Computed values

compound	symmetry	case	method	result
Ni4Si3Ge	Pm	-0.75% biaxial strain in the (001) plane	DFT-PBE	unit-cell parameter a 5.171 Å; b-axis length 3.383 Å; unit cell dimension c 5.726 Å; theoretical density 6.492 g/cm3; mean nearest-neighbour (NN) spacing 2.298 Å; minimum distance from Si to its nearest neighbors 2.276 Å
VZrSi2	Immm	-	vdW-DF-cx	DOS near EF (about ±0.2 eV) 0.557 states/eV per atom; average electron speed at the Fermi level 4.703 10⁵ m/s